We ran r2SCAN+D4 on Br1 N1 O2 (Pmmn) and found that its net magnetic moment μ is 0.00 μ_B/atom. We ran r2SCAN+U on Co7 O8 Zn1 (P3m1) and found that its maximum local magnetic moment is 2.48 Bohr magnetons, its J$_s$ is 0.18 T and its lowest energy among non-FM spin configurations, referenced to FM is -40 meV per magnetic atom.